Computed values

Compound; Symmetry; Functional; Electron band mass [mₑ]
TlHBr2; I4/mcm; HISS; 0.32
GdScO3; P21/m; r2SCAN meta-GGA; 0.74
AuAg3K4C8; Fmmm, No. 69; GGA-PBEsol; 0.33
Ga2Te2S3; C2/m, No. 12; rev-vdW-DF2; 0.33